{"formula": "orthorhombic ordered SnS1.5Te0.5", "sg": "Ima2", "case": "titanium substitutional on tin (Ti_Sn) (next to 4 S and 2 Te), 1 in 8", "xc": "PBE", "remark": "doubtful", "lattice parameter b [Å]": 10.92}
{"formula": "PbTiO3", "sg": "Amm2", "xc": "PBE", "remark": "doubtful", "lattice parameter b [Å]": 5.703, "c lattice constant [Å]": 5.874}